Ag1 As4 Li3 Sr4 [I-42m] by HSE06 => energy of mixing from LiSrAs and AgSrAs in the P4/nmm structure -5.861 meV/atom
LiAgSr2As2 [P-4m2] by LDA => energy of mixing from LiSrAs and AgSrAs in the P4/nmm structure -16.38 meV/atom